Calculated properties

the gas-phase dissociation Htfac → CH3C(O)CHCCF3 + OH (parent molecule: trifluoroacetylacetone (enol)) was studied in PBE0-D3(BJ)//ωB97X-D3(BJ) (remark: not checked against measurements), where its bond dissociation energy at 0 K equals 5.13 eV. Within CCSD(T)//ωB97X-D3(BJ), the AsH(SiH3) + H channel of gas-phase AsH2(SiH3) dissociation (remark: not checked against measurements) is found to have a bond dissociation energy at 0 K of 3.10 eV. the gas-phase dissociation Ir(O)H → IrH + O was studied in B2GP-PLYP-D3(BJ)//ωB97X-D3(BJ) (remark: not checked against measurements), where its bond dissociation energy at 0 K equals 4.85 eV. the TiF3(C2H4) + F channel of gas-phase TiF4(C2H4) dissociation was studied in PBE0-D3(BJ)//ωB97X-D3(BJ) (remark: not checked against measurements), where its bond dissociation energy at 0 K equals 5.05 eV. Within PBE0-D3(BJ)//ωB97X-D3(BJ), the gas-phase dissociation MgMe(OH) → MgMe + OH (remark: not checked against measurements) is found to have a bond dissociation energy at 0 K of 4.48 eV. the gas-phase dissociation HfMeF2 → HfF2 + CH3 was studied in CCSD(T)//ωB97X-D3(BJ) (remark: not checked against measurements; the spin-orbit correction may lower a closed shell slightly too much), where its bond dissociation energy at 0 K equals 2.81 eV. Within B2GP-PLYP-D3(BJ)//ωB97X-D3(BJ), the gas-phase dissociation PGMEA → CH3CHOC(O)CH3 + CH2OMe (parent molecule: 1-methoxy-2-propyl acetate) (remark: not checked against measurements) is found to have a bond dissociation energy at 0 K of 3.50 eV. the RuCl2(CO)3 + CO dissociation channel of the isolated RuCl2(CO)4 molecule was studied in PBE0-D3(BJ)//ωB97X-D3(BJ) (remark: not checked against measurements), where its bond dissociation energy at 0 K equals 1.20 eV.